First-principles data

Crystal	Symmetry	Case	Theory	Result
gamma-Si3N4	Fd-3m	point defect Va_Si^{0} (4-fold site), 28-atom cell, N-rich	SevenNet-0 (machine-learned potential)	formation energy 7.01 eV
fluorite-type CoSi2	Fm-3m	Ge substituting for Si, 1 in 16	PBEsol	density of states within about 0.4 eV of the Fermi energy 0.350 states/eV per atom